Simulation summary

Crystal, Symmetry, Case, Functional, Remark, ΔEf [eV atom⁻¹]
Hf₂ZrCN₂, P-3m1, -, PET-OMat-S (machine-learned potential), -, -1.58
Tl₂Te₅, I4/m, -, PET-OMat-S (machine-learned potential), -, -0.05
Zr2N2O, P21/m, started as P-1, GGA-PBE, -, -2.03
Hf₃VO₈, Cmmm, -, GGA-PBEsol, -, -3.21
PtIrNiAl, R3m, -, optB88-vdW, -, -0.30
GeSb₂Se₄, R-3m, -, DFT-LDA, -, -0.06
Co4TiZrSi4, C2/m, -, GGA-PBEsol, -, -0.78
Ti₃TaSi₄, Pmmm, -, PET-MAD-S 1.6 (machine-learned potential), -, -0.45
Ba₂SrTi₃O₉, P3m1, -, DFT-LDA, doubtful: it includes the strain energy of another functional's geometry, -3.46
CsPbI2Br, P4/mmm, -, PET-OMat-S+D3(BJ) (machine-learned potential), -, -1.35
KLiTa₂O₆, R32, -, GGA-PBE, -, -2.68
Mg₂MoN₂Cl, P-6m2, -, DFT-LDA, -, -0.84